First-principles data

1. Hf0.5Zr0.5O2 with the monoclinic P21/c structure and dual cation substitution by La (6.25%) and Ta (6.25%), +2% biaxial strain relative to the polar phase's (001) plane, lowest-energy orientation for this phase, one Hf14Zr14La2Ta2O64 SQS cell: r²SCAN+rVV10 effective coordination of La atoms 6.6, average bond length lav of La 2.354 Å, effective coordination of Hf atoms 6.5, average bond length lav of Hf 2.125 Å, effective coordination of Zr atoms 6.6, average bond length lav of Zr 2.141 Å
2. hydroxylated monoclinic ZrO2(001), with 7.5 bridging OH per nm², Al atom (in AlCl2; bonded to 2 Cl, and to 3 O of the surface) of the adsorbed product of the step O-H* + AlCl3 → O-AlCl2* + HCl, coverage 0.93 per nm²: r²SCAN on r²SCAN+rVV10 geometries (remark: the product may have lower forms) ground-state Bader charge of Al 2.46 e, Q_Bader of Al (final state, incl. core-hole charge) 2.78 e, adsorbate's uptake of Bader electrons in response to core ionisation (overstates the charge transfer) 0.35
3. gas-phase dissociation ScCp2Br⁻ → ScCpBr + Cp⁻: ωB97M-V//ωB97X-D3(BJ) (remark: not checked against measurements) dissociation energy D_0 3.11 eV
4. Ru(0001), with a quarter layer of O in hcp hollows (2×2), N atom (bonded to 2 C and Ta; one of 5 alike) of intact adsorbed Ta(NMe2)5, coverage 0.99 per nm²: PBEsol ΔSCF on r²SCAN+rVV10 geometries (remark: not checked against measurements; the hole is probably overscreened in this small cell) core-level N 1s binding-energy shift (relative to N bonded to 2 C and Ta in gaseous Ta(NMe2)5, a mean over 5 such atoms, after adding the adsorbate-free surface's work function) 0.22 eV